Computed values

| formula | space group | theory | result | experimental value |
|---|---|---|---|---|
| rhombohedral Gd$_6$WO$_{12}$ | #148 | DFT-r2SCAN | energy of formation -3.52 eV/atom | Gd6WO12 (phase not stated): formation enthalpy = -6410.3 kJ/mol (298 K) |
| rhombohedral Rb$_3$Cu$_2$Br$_3$Cl$_6$ | #167 | DFT-HSE06 | computed least direct gap 1.53 eV | - |
| orthorhombic YNi$_2$Pd$_4$(171) slab | #65 | DFT-PBEsol | work function 4.46 eV | - |
| tetragonal MnTi$_2$O$_6$ | #109 | r2SCAN+U | density 4.52 g/cm³; energy above competing phases 18 meV/atom | - |